compound & case & functional & remark & result \\
\hline
a-Y2Si2O7 & one Ar atom, at one cell's lowest site, centred 2.48 Å from the nearest atom of the undisturbed glass, closest contact Ar to O 2.78 Å, at rest & r2SCAN+rVV10 & a learned potential made the glass & guest harm. vib. freq. (highest, glass fixed) 200 cm^-1; 2nd highest harmonic frequency from the guest-only partial Hessian 130 cm^-1; harmonic vibrational frequency of the guest's 3rd highest mode with the glass atoms frozen 120 cm^-1 \\
the reaction CH3C(CH2)O* + O* → CH3C(CH)O* + OH* on W(110) & - & r2SCAN+rVV10//rev-vdW-DF2 & the same calculation in rev-vdW-DF2 missed its lab check & barrier height from the separately adsorbed reactants 1.40 eV \\